Within HSE06+D3, trigonal TiSi₃₅C₃₆ in P3m1 is found to have a formation energy of -0.3 eV/atom.

cubic LiCoAl₂ in Fm-3m was studied in r2SCAN, where its formation energy equals -0.3 eV/atom.

Within r2SCAN, tetragonal Ni₁₇CuSn₄Te₂Se₂ in P4mm is found to have a formation energy of -0.2 eV/atom.

orthorhombic Ca₂NiAu in Pmmn was studied in r2SCAN, where its formation energy equals -0.4 eV/atom.

LiZn3InS5 in P1 was studied in r²SCAN+rVV10, where its formation energy equals -1.0 eV/atom.

Within r2SCAN, trigonal Zr₅Cd₂PbB₈ in P3m1 is found to have a formation energy of -0.8 eV/atom.

rhombohedral La₂ON in R-3m was studied in r2SCAN, where its formation energy equals -2.4 eV/atom.

Within HSE06, orthorhombic ZnZrN₂ in Pna2₁ (non-spin-polarized) is found to have a formation energy of -1.0 eV/atom.

Within r²SCAN+rVV10, tetragonal ThScBi in I4/mmm is found to have a formation energy of -0.6 eV/atom.

orthorhombic PdTe₂ (palladium ditelluride) in Pnnm was studied in r2SCAN, where its formation energy equals -0.3 eV/atom. When PdTe2 (P-3m1) is measured, the formation enthalpy is -0.2617 eV/atom (298.15 K, solution calorimetry).

triclinic perovskite bismuth nickel oxide was studied in r²SCAN+U, where its formation energy equals -1.2 eV/atom.

monoclinic InTa₈B₂Te₈ in Cm was studied in r2SCAN, where its formation energy equals -0.5 eV/atom.

hexagonal Nb₂Sn₂C in P6₃/mmc was studied in r2SCAN, where its formation energy equals -0.3 eV/atom.

tetragonal BaAgMnAlS₄ in I-4 was studied in HSE06, where its formation energy equals -1.3 eV/atom.

hexagonal Mo₂GaN in P6₃/mmc was studied in r2SCAN, where its formation energy equals -0.2 eV/atom.

rhombohedral Ba₂Al₂GeO₃ in R32 was studied in r2SCAN, where its formation energy equals -2.3 eV/atom.

Within r2SCAN, MgMo3B8 in Fmmm is found to have a formation energy of -0.3 eV/atom.

Within PBEsol, cubic Mg (elemental magnesium) in Fd-3m is found to have a formation energy of 0.1 eV/atom.

Within HSE06+D3, trigonal Mg₃ZnO₃(OH)F in P-3m1 is found to have a formation energy of -2.5 eV/atom.

Within r²SCAN+rVV10, In7As5Te3 in R3m is found to have a formation energy of -0.4 eV/atom.

Within r2SCAN, cubic NiZn₄ in Im-3m is found to have a formation energy of -0.1 eV/atom.

Within r2SCAN, Ti2Co2SnTe in I-42d is found to have a formation energy of -0.5 eV/atom.

rhombohedral Pb₃BiIr₄O₁₄ in R-3m was studied in r2SCAN, where its formation energy equals -1.1 eV/atom.

Within r2SCAN, Mg4Ti7N12 in C2 is found to have a formation energy of -1.6 eV/atom.

tetragonal Co₇Al₄Te₂ in P4mm was studied in r2SCAN, where its formation energy equals -0.3 eV/atom.

hexagonal Th₃Sb₂F₆ in P-62m was studied in r²SCAN+rVV10, where its formation energy equals -3.3 eV/atom.

Within r2SCAN, cubic Lu₃ZrC₃ in I4₁32 is found to have a formation energy of -0.6 eV/atom.

Within r²SCAN+rVV10, trigonal Er₂CoSbI₂ in P3m1 is found to have a formation energy of -1.1 eV/atom.

Within r²SCAN+rVV10, orthorhombic Cu₂NS₄ in Pca2₁ is found to have a formation energy of -0.2 eV/atom.

Within r2SCAN, W5ReSi12 in Cmme is found to have a formation energy of -0.3 eV/atom.

Within r²SCAN+rVV10, monoclinic ordered Bi₂Se₂.₅S₀.₅ in Cm (non-spin-polarized) is found to have a formation energy of -0.4 eV/atom.

Within r2SCAN, trigonal Sc₁₁Hg₄B₂₀ in P-3m1 is found to have a formation energy of -0.8 eV/atom.